Calculated properties

At the r2SCAN level, Na2Ni2B12O21 (space group #15) shows a largest atomic moment of 1.67 μB, a magnetisation of 0.00 T and a lead of parallel spins over the best other order of -3 meV per magnetic atom.

According to r2SCAN+rVV10, Pb2GeTe3 (space group P3m1) has a density of 7.67 g/cm³, an energy above competing phases of 36 meV/atom and a cohesive energy of 3.28 eV/atom.

At the r2SCAN level, the (110) surface of G-phase Mn6Ni16Si7 shows an adsorption energy of H by r2SCAN of -0.94 eV, an adsorption energy of O by r2SCAN of -0.65 eV and an adsorption energy of H less that of O by r2SCAN of -0.28 eV.

According to r2SCAN, KZn11 (space group I41/amd) has a magnetic moment of 0.00 μB per atom.

At the r2SCAN level, the (110) surface of Ta11RuSi24 (space group C2) shows a surface energy of 2.08 J/m².

According to r2SCAN, Y2GaSe (space group Cmcm) has a volume of 23.9 Å³ per atom.

At the r2SCAN level, TiTa3 (space group #225) shows a magnetic moment of 0.29 μB per atom.

According to r2SCAN, YMnCo3B (space group #191) has a formation energy of -0.26 eV per atom.

At the r2SCAN level, Mg7WO8(O2)4 (space group #1) shows a largest atomic moment of 0.74 μB and a magnetisation of 0.00 T.

According to HSE06, Ba7BiNb4V4O24 (space group #1) has a formation energy of -2.85 eV per atom.

At the r2SCAN+rVV10 level, orthorhombic BaCu2S2 shows a formation energy of -1.14 eV per atom.

At the r2SCAN level, the (10-12) surface of BaCuP (space group #194) (remark: on (10−12), C next to Ba, H to P) shows an energy of CH4's fragments side by side in r2SCAN of 0.80 eV.

According to r2SCAN, Ta3CoAl2C (space group Fd-3m) has a bulk modulus of 229 GPa.

According to HSEsol, MgTe2O5 (space group #60) has a magnetic moment of 0.00 μB per atom.

At the RPBE level, the (331) surface of half-Heusler MgCuSn (slab: large) shows an adsorption energy of S by RPBE of -1.62 eV.

At the r2SCAN+D4 level, As2O3 (space group #4) shows a shear modulus of 16 GPa and a Young's modulus of 37 GPa. As measured, As2O3 (amorphous) has a shear modulus of 4.5 GPa and a Young's modulus of 11.9 GPa.

At the r2SCAN level, an Al interstitial defect (Al_i) in Mn5GeSi2 (space group #38) (remark: with one Si atom pushed out of its site) shows a voltage for one added Al atom of -0.47 V and a volume that one added Al atom takes up of 12.6 Å³.

According to r2SCAN+U, CuTi5Nb18O36 (space group P1) (remark: the magnetic order is undecided) has a magnetic moment of 0.02 μB per atom.

According to r2SCAN, the (100) surface of rock-salt TiN (space group Fm-3m) (slab: large) has an adsorption energy of H by r2SCAN of 0.25 eV, an adsorption energy of N by r2SCAN of 1.16 eV and an adsorption energy of H less that of N by r2SCAN of -0.902 eV.

According to r2SCAN, the (001) surface of Zr4TaN4 (space group I4/m) has a work function of 2.91 eV.

At the r2SCAN+rVV10 level, the (10-11) surface of Ba2Mg15Al2 (space group #166) shows a surface energy of 0.78 J/m².

At the r2SCAN level, SrWO4 (space group #14) shows a density of 6.23 g/cm³, an energy above competing phases of 41 meV/atom and a cohesive energy of 6.37 eV/atom. Experiment gives SrWO4 (scheelite, I41/a) a density of 6.354 g/cm³.

At the r2SCAN+rVV10 level, cubic perovskite KBiO3 shows a formation energy of -1.29 eV per atom.

At the r2SCAN+rVV10 level, the (110) surface of NaGaSi2O6 (space group #15) shows a semilocal electron affinity of 2.69 eV and a semilocal ionisation energy of 8.01 eV.